DFT results

As1 Bi6 P1 Sc8 in Immm, no. 71, (100) in-plane biaxial strain of -1% / BEEF-vdW / calculated bandgap 0.00 eV